| Formula | Symmetry | Method | Remark | Result |
|---|---|---|---|---|
| (11-1)-oriented monoclinic Ag₂NiF₄ surface | P2₁/c | DFT (r2SCAN) | - | specific surface energy 0.56 J m-2 |
| (01-12)-oriented rhombohedral Sc₃AsTe₂ surface | R-3m | DFT (r2SCAN) | on (01−12), next to Sc | r2SCAN E_act for surface dissociation of H₂ (gas-phase initial state) 0.3 eV; ΔE‡_diss(H₂*, r²SCAN) 0.49 eV; energy of the H₂ dissociation transition state with the r2SCAN functional 0.30 eV; r2SCAN dissociative adsorption energy of H₂ (adjacent fragments) -0.15 eV |